DFT results

## wurtzite AlN (space group P63mc), Be on Al's site next to Mg on Al's site, charge -1, spin 1/2, about Cs symmetry, nucleus: N with 3 Al at 1.84 to 1.87 Å and 1 Mg at 2.01 Å, 3.38 Å from the atom with the most spin, mean of 2 alike
HSE06 hybrid DFT results
remark: the sign means little, as η is near 1
quadrupole coupling eQVzz/h of ¹⁴N: -0.48 MHz
field-gradient asymmetry η: 0.90

## beta-Si3N4, Rh interstitial, charge -2, spin 1/2, about C3h symmetry, nucleus: N with 3 Si at 1.71 to 1.77 Å, 2.96 Å from the atom with the most spin, mean of 6 alike
r2SCAN on HSE06 geometries results
remark: this charge is never the stable one
quadrupole coupling eQVzz/h of ¹⁴N: -2.17 MHz
net spin on the atom (in its Voronoi cell): 0.040 electrons